First-principles data

Within r²SCAN, N incorporated on the O sublattice (NO) in rutile SnO2 (remark: N_O(+4) may not be converged; the host may rearrange around N_O(+4)) is found to have an ε(4+/0) − Ev of -0.21 eV.
An In-on-Mg antisite (InMg) in normal spinel MgIn2S4 was studied in DD-RSH-CAM, where its ε(+/−) − Ev equals 2.88 eV and its Ec − ε(+/−) equals 0.44 eV.